TASK on r2SCAN geometries predicts that 3C-SiC (F-43m) with Zn on 3.12% of the Si sites (1.5×10²¹ cm⁻³) (periodic array of neutral dopants, at the undoped r2SCAN lattice, no spin-orbit coupling) (remark: not checked against measurements; its carriers are neither clearly free nor bound; the valence band edge is ill-defined) has a theoretical lowest min.-spin in-gap IB mean energy, E − E$_{VBM}$ of 0.11 eV, a theoretical E$_{min}$(IB, minority spin) − E$_{VBM}$ for the lowest in-gap impurity band of -0.11 eV, a theoretical upper edge of the lowest impurity band for minority spin in the forbidden gap relative to the valence-band top of 0.61 eV, an occupancy of the lowest minority-spin impurity band in the band gap of 92 %, a Zn contribution to the lowest impurity band within the band gap, minority-spin channel of 18 % and a weight of the lowest minority-spin in-gap impurity band on the atoms neighboring Zn of 41 %.